Relaxed structures from a DFT study of these cases:
- a Si dangling bond (backed by three Si) with B in place of the Si near the interface of Al2O3 on Si(001)
- a Si dangling bond (backed by three Si) near the interface of Al2O3 on Si(001)

They can include metastable forms and reference structures, such as a clean host or a free molecule. Learned potentials proposed many of the starting structures, and made any amorphous part.

A periodic cell (Al54BH3O93Si103, charge -2), relaxed in r2SCAN:
254
Lattice="10.8885 0 0 0 10.8885 0 0.0498 0.3116 31.9149" pbc="T T T"
O 1.447 4.246 0.056
O 4.051 7.114 0.106
Si 8.379 2.59 0.546
Si 0.235 5.301 0.531
Si 5.117 5.933 0.523
Si 6.02 10.436 0.499
Si 10.717 0.459 0.674
Si 2.571 3.199 0.697
Si 3.049 8.27 0.712
Si 7.76 8.778 0.652
Si 6.887 1.349 1.849
Si 1.395 6.974 1.811
Si 6.822 6.983 1.841
Si 9.573 4.175 1.887
Si 9.522 9.718 1.89
Si 1.449 1.562 1.965
Si 4.125 4.352 1.979
Si 4.324 9.69 2.004
Si 2.868 0.176 3.248
Si 5.543 2.861 3.164
Si 8.226 5.61 3.179
Si 0.064 8.337 3.188
Si 0.031 2.874 3.334
Si 2.735 5.678 3.317
Si 8.238 0.158 3.362
Si 5.566 8.285 3.38
Si 4.187 1.559 4.615
Si 6.886 4.237 4.568
Si 9.588 6.98 4.579
Si 1.451 9.696 4.575
Si 9.6 1.52 4.707
Si 1.413 4.268 4.656
Si 4.136 6.975 4.691
Si 6.912 9.659 4.718
Si 0.115 0.154 5.998
Si 5.529 0.182 6.008
Si 2.807 2.902 5.988
Si 8.232 2.915 6.007
Si 0.059 5.639 5.992
Si 5.528 5.586 5.98
Si 8.283 8.31 6.037
Si 2.788 8.361 6.007
Si 1.463 1.532 7.373
Si 6.892 1.54 7.382
Si 4.171 4.248 7.356
Si 9.605 4.272 7.371
Si 6.892 6.949 7.371
Si 1.438 6.989 7.369
Si 4.158 9.711 7.373
Si 9.652 9.69 7.373
Si 8.287 0.175 8.725
Si 0.087 2.902 8.732
Si 5.524 2.904 8.732
Si 2.821 5.619 8.715
Si 5.535 8.34 8.725
Si 2.817 0.175 8.755
Si 8.261 5.618 8.753
Si 0.105 8.35 8.75
Si 4.192 1.536 10.103
Si 9.626 1.537 10.126
Si 6.901 4.246 10.1
Si 1.459 4.271 10.092
Si 4.181 6.971 10.098
Si 9.628 7.002 10.105
Si 1.448 9.71 10.129
Si 6.925 9.7 10.085
Si 5.613 0.211 11.446
Si 2.796 2.87 11.443
Si 0.094 0.18 11.517
Si 8.235 2.888 11.485
Si 5.586 5.634 11.464
Si 0.107 5.655 11.455
Si 2.82 8.333 11.457
Si 8.28 8.357 11.485
Si 4.225 4.207 12.737
Si 4.24 9.718 12.72
Si 9.608 4.291 12.773
Si 1.461 1.544 12.882
Si 6.947 1.512 12.939
Si 1.442 7.015 12.863
Si 6.96 6.982 12.872
Si 9.592 9.725 12.906
Si 2.873 5.558 14.041
Si 5.588 8.432 14.116
Si 2.894 11.003 14.127
Si 5.516 2.886 14.219
Si 10.875 2.908 14.156
Si 8.332 5.601 14.243
Si 0.097 8.42 14.278
Si 8.33 0.21 14.411
Si 4.185 7.02 15.299
Si 1.496 4.207 15.362
Si 4.122 1.521 15.587
Si 6.947 4.183 15.569
Si 1.411 9.946 15.587
Si 9.648 6.997 15.679
Si 6.834 9.703 15.709
Si 9.884 1.5 15.812
B 0.743 0.721 16.493
Si 2.079 2.215 16.531
Si 5.74 5.892 16.644
Si 2.662 8.24 16.616
Si 0.565 5.846 16.719
Si 7.994 8.1 17.022
Si 5.637 0.448 17.051
Si 8.119 2.653 17.062
O 1.608 7.059 17.142
O 6.875 6.91 17.317
O 7.012 1.377 17.513
H 4.948 5.336 17.759
O 3.61 8.741 17.823
O 2.193 2.542 18.162
O 0.429 5.095 18.175
O 8.509 8.739 18.41
O 8.343 3.305 18.509
O 5.229 0.354 18.704
Al 1.442 0.792 18.849
Al 1.042 3.619 19.156
O 1.325 9.98 19.197
Al 6.997 0.865 19.39
Al 3.692 8.226 19.453
O 8.759 0.58 19.592
O 0.298 2.037 19.559
O 2.436 4.698 19.643
O 5.393 7.57 19.636
Al 1.109 6.032 19.734
O 5.371 4.665 19.831
O 7.891 5.563 19.859
Al 8.628 9.621 19.925
Al 6.231 6.109 20.041
O 2.205 7.459 20.012
Al 7.646 3.731 20.129
O 10.649 7.192 20.095
Al 4.335 0.206 20.317
O 2.772 1.003 20.316
O 6.566 2.28 20.299
Al 0.797 8.766 20.315
O 6.907 10.153 20.357
O 0.182 4.656 20.517
Al 9.845 1.577 20.561
Al 3.856 4.388 20.554
Al 9.097 6.581 20.686
O 4.245 9.397 20.663
O 10.114 9.589 20.839
Al 5.977 8.722 20.935
O 8.045 8.052 21.072
O 9.06 3.085 21.179
O 4.04 2.961 21.578
O 5.174 0.696 21.845
O 6.108 6.531 21.801
Al 2.662 1.832 21.878
O 10.59 0.917 22.012
Al 5.788 2.46 22.013
O 3.406 5.439 22.022
O 6.898 4.007 22.056
Al 10.407 4.364 22.102
O 1.352 9.189 22.091
O 9.06 5.651 22.235
O 1.438 3.091 22.332
Al 10.633 10.022 22.494
Al 4.646 6.421 22.743
O 6.16 9.091 22.711
Al 8.197 8.401 22.849
Al 6.618 10.887 22.827
O 7.309 1.623 22.895
Al 2.147 4.59 22.945
Al 8.281 3.066 22.96
O 0.696 5.556 23.023
Al 7.205 5.537 23.074
O 3.958 7.916 23.245
O 9.977 8.278 23.186
O 8.293 10.169 23.243
O 2.127 0.879 23.269
Al 2.401 8.711 23.365
Al 0.382 1.787 23.48
O 10.022 3.134 23.466
O 5.251 2.716 23.934
Al 10.881 6.942 23.902
O 7.64 7.121 23.942
O 5.464 5.561 24.015
Al 4.959 9.143 24.235
O 10.712 10.798 24.224
O 7.912 4.312 24.312
O 2.946 4.107 24.431
O 5.688 10.797 24.448
O 1.448 7.783 24.545
Al 4.72 4.181 24.681
O 3.157 9.713 24.69
Al 9.095 10.448 24.806
Al 2.116 0.409 25.019
Al 5.051 1.396 25.036
O 1.012 2.018 25.277
O 10.248 6.121 25.335
O 3.421 1.526 25.647
Al 8.854 5.038 25.566
Al 7.383 7.659 25.612
O 5.698 8.284 25.634
O 8.543 9.017 25.706
Al 2.307 3.095 25.819
Al 1.988 8.425 26.147
O 8.532 0.578 26.17
O 7.727 6.096 26.438
O 1.416 10.201 26.406
O 5.848 1.981 26.534
O 4.498 4.324 26.468
O 1.843 4.862 26.612
O 3.458 7.424 26.737
O 9.854 4.21 26.801
Al 0.265 5.736 26.891
Al 3.412 5.69 27.038
Al 7.334 1.352 27.153
O 0.784 7.511 27.155
Al 5.183 8.108 27.405
Al 8.218 9.74 27.353
O 2.757 2.846 27.687
Al 4.731 2.85 27.659
O 7.224 8.288 27.693
Al 0.403 10.858 27.71
Al 9.652 2.965 27.977
O 9.93 9.721 27.951
O 7.94 2.633 28.157
O 5.638 6.525 28.239
Al 7.608 6.589 28.159
O 7.043 10.88 28.212
O 10.605 1.514 28.315
O 4.674 9.411 28.388
O 9.418 6.904 28.547
Al 10.642 8.13 28.466
Al 1.891 4.196 28.744
O 0.488 5.238 28.669
O 4.435 1.343 28.781
O 3.317 5.26 28.818
Al 2.704 1.537 28.931
O 5.6 3.763 28.947
O 1.792 10.94 28.908
Al 5.453 10.74 29.122
O 7.951 5.218 29.279
Al 4.994 5.387 29.402
Al 7.285 3.627 29.521
Al 9.804 5.412 29.612
O 9.885 3.508 29.664
O 1.638 2.717 29.832
O 0.575 8.581 29.866
Al 10.858 2.086 30.157
Al 1.407 9.945 30.358
O 5.721 10.91 30.841
O 0.413 0.447 31.02
O 5.52 5.567 31.018
O 7.543 3.167 31.151
O 10.289 6.003 31.168
H 8.229 8.719 31.179
H 3.412 2.886 31.514
O 2.626 9.623 31.489
O 9.803 2.003 31.876

A periodic cell (Al54BH3O93Si103, charge -1, net moment 1 μB), relaxed in r2SCAN:
254
Lattice="10.8885 0 0 0 10.8885 0 0.0498 0.3116 31.9149" pbc="T T T"
O 1.453 4.245 0.044
O 4.044 7.102 0.107
Si 8.377 2.585 0.547
Si 0.24 5.299 0.527
Si 5.113 5.926 0.528
Si 6.013 10.434 0.495
Si 7.749 8.771 0.645
Si 10.708 0.448 0.678
Si 2.57 3.195 0.697
Si 3.048 8.261 0.716
Si 6.879 1.344 1.845
Si 1.391 6.968 1.812
Si 6.815 6.978 1.84
Si 9.572 4.171 1.88
Si 9.509 9.707 1.887
Si 1.442 1.556 1.961
Si 4.117 4.347 1.982
Si 4.32 9.686 2.002
Si 2.857 0.167 3.242
Si 5.531 2.851 3.16
Si 8.218 5.601 3.171
Si 0.051 8.327 3.183
Si 0.021 2.865 3.328
Si 2.724 5.669 3.317
Si 8.224 0.149 3.357
Si 5.556 8.278 3.377
Si 4.172 1.55 4.609
Si 6.873 4.229 4.558
Si 9.574 6.97 4.573
Si 1.436 9.688 4.566
Si 9.586 1.512 4.697
Si 1.399 4.258 4.652
Si 4.123 6.969 4.685
Si 6.898 9.652 4.715
Si 0.096 0.142 5.987
Si 5.511 0.172 6.002
Si 2.79 2.889 5.981
Si 8.216 2.905 5.996
Si 0.041 5.627 5.985
Si 5.512 5.575 5.968
Si 8.266 8.298 6.029
Si 2.77 8.352 5.997
Si 4.154 4.238 7.344
Si 1.44 1.518 7.362
Si 6.874 1.532 7.369
Si 9.584 4.261 7.36
Si 6.871 6.937 7.36
Si 1.419 6.98 7.357
Si 4.136 9.7 7.364
Si 9.631 9.68 7.362
Si 2.789 0.159 8.742
Si 8.263 0.162 8.712
Si 0.061 2.887 8.717
Si 5.504 2.894 8.717
Si 2.8 5.608 8.699
Si 8.237 5.605 8.741
Si 0.082 8.338 8.736
Si 5.51 8.325 8.711
Si 4.163 1.526 10.077
Si 9.599 1.522 10.112
Si 6.875 4.236 10.09
Si 1.433 4.259 10.068
Si 4.158 6.955 10.086
Si 9.6 6.992 10.087
Si 1.423 9.691 10.119
Si 6.897 9.686 10.068
Si 5.571 0.195 11.417
Si 2.774 2.864 11.415
Si 0.078 5.64 11.428
Si 2.79 8.307 11.448
Si 0.062 0.161 11.501
Si 8.205 2.871 11.47
Si 5.56 5.622 11.457
Si 8.247 8.341 11.469
Si 4.192 4.197 12.725
Si 9.573 4.289 12.748
Si 4.211 9.696 12.701
Si 1.439 1.535 12.841
Si 1.41 6.981 12.848
Si 6.893 1.497 12.905
Si 6.93 6.972 12.867
Si 9.556 9.705 12.887
Si 2.846 5.537 14.044
Si 10.861 2.915 14.107
Si 5.556 8.423 14.114
Si 2.868 10.991 14.091
Si 5.478 2.873 14.201
Si 8.301 5.586 14.238
Si 0.047 8.372 14.247
Si 8.252 0.183 14.361
Si 4.151 7.014 15.295
Si 1.467 4.185 15.376
Si 1.373 9.889 15.52
Si 4.097 1.492 15.571
Si 6.894 4.181 15.556
Si 9.751 1.531 15.695
Si 9.617 6.973 15.681
Si 6.799 9.688 15.716
B 0.65 0.752 16.176
Si 2.053 2.175 16.509
Si 5.707 5.894 16.642
Si 2.638 8.23 16.621
Si 0.537 5.83 16.73
Si 7.976 8.092 17.03
Si 5.608 0.438 17.068
Si 8.061 2.675 17.052
O 1.576 7.053 17.152
O 6.858 6.896 17.314
O 6.989 1.375 17.511
H 4.912 5.341 17.757
O 3.581 8.762 17.818
O 2.15 2.342 18.178
O 0.428 5.065 18.186
O 8.503 8.733 18.414
O 8.318 3.315 18.498
O 5.209 0.369 18.721
Al 1.576 0.848 19.183
Al 1.049 3.614 19.18
O 1.33 10.045 19.181
Al 7.009 0.878 19.388
Al 3.734 8.235 19.443
O 8.767 0.593 19.598
O 0.313 2.041 19.63
O 2.49 4.655 19.567
O 5.427 7.594 19.594
Al 1.145 6.037 19.72
O 5.416 4.671 19.822
O 7.916 5.591 19.851
Al 8.63 9.633 19.927
Al 6.255 6.132 20.011
O 2.228 7.477 19.98
Al 7.633 3.755 20.132
O 10.675 7.196 20.078
O 6.578 2.28 20.314
Al 0.817 8.784 20.304
O 6.896 10.161 20.339
Al 4.423 11.074 20.38
O 2.854 0.998 20.451
Al 3.891 4.398 20.543
O 0.271 4.658 20.549
Al 9.827 1.588 20.6
Al 9.109 6.621 20.683
O 4.271 9.379 20.688
O 10.134 9.602 20.822
Al 6.019 8.693 20.961
O 8.056 8.085 21.082
O 9.069 3.119 21.167
O 4.108 2.998 21.594
O 6.103 6.587 21.772
O 5.199 0.713 21.905
O 10.608 0.92 22.024
Al 2.786 1.859 22.004
Al 5.833 2.48 22.042
O 3.403 5.465 21.983
O 6.92 4.035 22.051
Al 10.418 4.409 22.11
O 1.374 9.205 22.075
O 9.078 5.68 22.221
O 1.512 3.08 22.362
Al 10.644 10.023 22.5
Al 4.645 6.442 22.729
O 6.198 9.113 22.732
O 7.348 1.646 22.901
Al 2.165 4.612 22.947
Al 8.209 8.425 22.873
Al 6.651 10.907 22.879
Al 8.313 3.095 22.965
O 0.712 5.574 23.034
Al 7.217 5.56 23.079
O 3.972 7.938 23.244
O 9.994 8.288 23.176
O 8.333 10.195 23.249
O 2.172 0.862 23.309
O 10.059 3.155 23.442
Al 2.418 8.748 23.373
Al 0.421 1.8 23.485
O 5.278 2.72 23.949
Al 10.9 6.963 23.919
O 7.653 7.133 23.947
O 5.478 5.562 23.979
O 10.745 10.803 24.23
O 7.941 4.333 24.303
Al 4.976 9.154 24.257
O 2.981 4.121 24.416
O 1.461 7.816 24.545
O 5.718 10.809 24.482
Al 4.745 4.194 24.688
O 3.186 9.723 24.715
Al 9.129 10.467 24.822
Al 2.139 0.425 25.062
Al 5.072 1.409 25.068
O 1.038 2.041 25.276
O 10.256 6.139 25.34
Al 8.87 5.049 25.577
Al 7.4 7.667 25.629
O 5.711 8.279 25.637
O 3.442 1.553 25.678
O 8.557 9.031 25.698
Al 2.317 3.137 25.831
O 8.556 0.596 26.176
Al 2.008 8.435 26.159
O 7.729 6.092 26.438
O 1.433 10.214 26.422
O 5.874 2.003 26.548
O 4.501 4.334 26.47
O 1.853 4.891 26.562
O 3.473 7.429 26.742
O 9.871 4.214 26.802
Al 0.284 5.74 26.895
Al 3.404 5.696 27.045
Al 7.356 1.363 27.165
O 0.803 7.517 27.156
Al 5.19 8.107 27.408
Al 8.231 9.746 27.355
O 2.748 2.875 27.712
Al 4.735 2.859 27.666
O 7.247 8.286 27.679
Al 0.414 10.858 27.731
Al 9.673 2.973 27.986
O 9.941 9.72 27.951
O 7.961 2.642 28.168
Al 7.62 6.587 28.162
O 7.056 10.883 28.21
O 10.619 1.516 28.326
O 5.656 6.534 28.25
O 4.687 9.419 28.377
O 9.44 6.891 28.527
Al 10.654 8.129 28.464
O 0.514 5.231 28.668
O 4.44 1.349 28.772
Al 1.908 4.193 28.821
O 3.324 5.271 28.828
Al 2.71 1.54 28.939
O 5.608 3.772 28.948
O 1.804 10.94 28.922
Al 5.461 10.747 29.118
O 7.965 5.222 29.285
Al 5.004 5.395 29.408
Al 7.291 3.633 29.525
Al 9.82 5.411 29.612
O 9.907 3.513 29.672
O 1.65 2.702 29.868
O 0.582 8.58 29.865
Al 10.86 2.079 30.173
Al 1.411 9.942 30.367
O 5.717 10.915 30.837
O 0.407 0.434 31.025
O 5.526 5.561 31.026
O 7.546 3.163 31.15
O 10.302 6.012 31.162
H 8.219 8.709 31.174
H 3.426 2.884 31.524
O 2.629 9.618 31.496
O 9.799 1.994 31.878

A periodic cell (Al54BH3O93Si103), relaxed in HSE06:
254
Lattice="10.8885 0 0 0 10.8885 0 0.0498 0.3116 31.9149" pbc="T T T"
O 1.433 4.238 0.09
O 4.024 7.099 0.136
Si 0.225 5.295 0.547
Si 5.1 5.929 0.539
Si 6.003 10.43 0.511
Si 8.372 2.586 0.557
Si 10.698 0.463 0.688
Si 2.551 3.191 0.73
Si 3.027 8.254 0.738
Si 7.737 8.774 0.676
Si 1.375 6.961 1.833
Si 6.871 1.343 1.853
Si 9.555 4.172 1.898
Si 6.797 6.981 1.859
Si 9.499 9.716 1.903
Si 1.425 1.558 1.991
Si 4.11 4.347 1.995
Si 4.304 9.684 2.012
Si 5.524 2.849 3.167
Si 8.201 5.603 3.183
Si 0.038 8.33 3.194
Si 2.845 0.166 3.255
Si 0.005 2.869 3.347
Si 2.715 5.668 3.329
Si 8.214 0.153 3.366
Si 5.541 8.281 3.389
Si 4.164 1.551 4.615
Si 6.861 4.227 4.565
Si 9.561 6.971 4.578
Si 1.425 9.687 4.574
Si 9.572 1.513 4.709
Si 1.39 4.259 4.662
Si 4.111 6.97 4.694
Si 6.888 9.655 4.72
Si 0.084 0.141 5.992
Si 5.502 0.174 6.003
Si 2.782 2.889 5.984
Si 8.204 2.907 6.001
Si 0.032 5.631 5.987
Si 5.502 5.575 5.97
Si 8.254 8.298 6.03
Si 2.759 8.354 6.002
Si 4.146 4.238 7.343
Si 1.431 1.517 7.358
Si 6.866 1.532 7.37
Si 9.575 4.263 7.358
Si 6.861 6.937 7.357
Si 1.41 6.982 7.357
Si 4.128 9.702 7.361
Si 9.62 9.676 7.363
Si 2.781 0.161 8.734
Si 8.254 0.16 8.707
Si 0.054 2.887 8.708
Si 5.499 2.897 8.712
Si 2.794 5.611 8.691
Si 8.229 5.606 8.734
Si 0.073 8.335 8.736
Si 5.502 8.326 8.703
Si 4.156 1.528 10.063
Si 9.595 1.522 10.1
Si 6.868 4.242 10.081
Si 1.427 4.262 10.052
Si 4.153 6.956 10.077
Si 9.59 6.986 10.084
Si 1.416 9.693 10.109
Si 6.887 9.684 10.059
Si 5.558 0.194 11.402
Si 2.782 2.883 11.393
Si 0.073 5.628 11.419
Si 5.558 5.631 11.447
Si 2.779 8.305 11.432
Si 0.056 0.162 11.489
Si 8.195 2.864 11.451
Si 8.237 8.339 11.456
Si 4.194 4.208 12.714
Si 9.568 4.266 12.732
Si 4.206 9.686 12.683
Si 1.459 1.539 12.803
Si 1.403 6.977 12.827
Si 6.879 1.496 12.88
Si 6.931 6.971 12.861
Si 9.547 9.704 12.866
Si 2.849 5.551 14.028
Si 10.891 2.915 14.087
Si 5.558 8.429 14.108
Si 2.89 11.013 14.062
Si 5.482 2.883 14.18
Si 8.309 5.58 14.226
Si 0.026 8.355 14.215
Si 8.226 0.171 14.326
Si 4.149 7.025 15.285
Si 1.463 4.213 15.363
Si 1.371 9.875 15.449
Si 6.889 4.195 15.539
Si 4.111 1.504 15.554
Si 9.686 1.549 15.647
Si 9.608 6.979 15.67
Si 6.793 9.702 15.709
B 0.629 0.784 16.007
Si 2.072 2.213 16.472
Si 5.711 5.911 16.639
Si 2.643 8.242 16.612
Si 0.526 5.849 16.728
Si 7.979 8.113 17.02
Si 5.617 0.457 17.069
Si 8.037 2.708 17.056
O 1.554 7.089 17.097
O 6.863 6.92 17.278
O 7 1.391 17.495
H 4.942 5.344 17.763
O 3.564 8.772 17.814
O 2.058 2.266 18.134
O 0.445 5.088 18.183
O 8.515 8.756 18.393
O 8.326 3.336 18.49
O 5.214 0.399 18.709
Al 1.008 3.626 19.206
O 1.3 10.074 19.173
Al 1.575 0.86 19.276
Al 7.015 0.889 19.395
Al 3.733 8.239 19.441
O 8.767 0.6 19.603
O 2.466 4.62 19.587
O 5.419 7.592 19.604
O 0.307 2.052 19.669
Al 1.131 6.044 19.738
O 5.371 4.693 19.822
O 7.898 5.595 19.86
Al 8.623 9.632 19.925
Al 6.235 6.128 20.046
O 2.215 7.486 19.953
Al 7.647 3.762 20.147
O 10.665 7.204 20.084
O 6.58 2.298 20.304
Al 0.803 8.796 20.306
O 6.889 10.16 20.305
Al 4.447 0.202 20.384
O 2.878 1.02 20.472
O 0.235 4.674 20.544
Al 9.814 1.585 20.629
Al 3.871 4.402 20.572
Al 9.099 6.622 20.695
O 4.272 9.397 20.665
O 10.125 9.609 20.823
Al 6.017 8.704 20.959
O 8.048 8.092 21.078
O 9.064 3.119 21.17
O 4.115 3.007 21.617
O 6.095 6.595 21.788
O 5.219 0.723 21.898
O 10.611 0.914 22.031
Al 2.795 1.878 22.035
O 3.39 5.477 21.997
Al 5.843 2.49 22.051
O 6.922 4.044 22.051
Al 10.419 4.419 22.126
O 1.365 9.204 22.073
O 9.072 5.682 22.223
O 1.517 3.096 22.362
Al 10.631 10.019 22.512
Al 4.639 6.448 22.745
O 6.196 9.128 22.724
O 7.352 1.657 22.898
Al 8.198 8.431 22.879
Al 6.651 10.918 22.895
Al 8.314 3.107 22.971
Al 2.16 4.621 22.97
O 0.708 5.584 23.035
Al 7.211 5.565 23.093
O 3.967 7.952 23.239
O 9.986 8.289 23.176
O 8.331 10.201 23.248
O 2.162 0.868 23.312
O 10.062 3.153 23.435
Al 2.411 8.758 23.378
Al 0.419 1.791 23.499
Al 10.896 6.972 23.931
O 5.285 2.722 23.96
O 5.472 5.556 23.981
O 7.642 7.14 23.951
O 10.732 10.81 24.233
O 7.951 4.342 24.303
Al 4.967 9.163 24.261
O 2.978 4.128 24.432
O 1.457 7.828 24.548
O 5.712 10.816 24.48
Al 4.743 4.191 24.701
O 3.184 9.736 24.703
Al 9.12 10.468 24.829
Al 2.142 0.429 25.071
Al 5.078 1.414 25.082
O 1.046 2.041 25.278
O 10.265 6.132 25.345
Al 8.873 5.054 25.585
Al 7.391 7.674 25.641
O 5.702 8.286 25.636
O 3.445 1.556 25.671
O 8.551 9.032 25.69
Al 2.33 3.129 25.843
O 8.531 0.584 26.181
Al 1.999 8.431 26.172
O 7.731 6.096 26.436
O 1.441 10.215 26.431
O 4.502 4.333 26.476
O 5.872 2 26.563
O 1.856 4.876 26.597
O 3.467 7.428 26.745
O 9.868 4.214 26.806
Al 0.279 5.736 26.91
Al 3.412 5.696 27.057
Al 7.351 1.359 27.187
O 0.798 7.512 27.16
Al 8.227 9.751 27.348
Al 5.191 8.109 27.414
O 2.767 2.866 27.712
Al 4.741 2.861 27.685
O 7.248 8.282 27.66
Al 0.419 10.855 27.747
O 9.939 9.723 27.932
Al 9.673 2.977 27.997
O 7.963 2.64 28.177
Al 7.623 6.586 28.16
O 7.058 10.877 28.225
O 10.622 1.519 28.329
O 5.658 6.537 28.252
O 4.698 9.418 28.386
O 9.437 6.894 28.534
Al 10.645 8.135 28.46
O 0.509 5.232 28.675
O 4.445 1.351 28.792
Al 1.91 4.197 28.792
O 3.331 5.268 28.83
O 1.806 10.952 28.937
Al 2.716 1.547 28.951
O 5.617 3.778 28.959
Al 5.463 10.743 29.136
O 7.97 5.225 29.285
Al 5.01 5.4 29.415
Al 7.301 3.638 29.536
Al 9.821 5.415 29.621
O 9.905 3.513 29.679
O 1.655 2.718 29.857
O 0.566 8.614 29.851
Al 10.87 2.088 30.172
Al 1.404 9.955 30.38
O 5.714 10.904 30.855
O 0.411 0.456 31.041
O 5.514 5.578 31.035
O 7.547 3.177 31.164
O 10.301 6.005 31.175
H 8.213 8.708 31.211
O 2.596 9.606 31.524
H 3.389 2.868 31.554
O 9.795 2.004 31.893
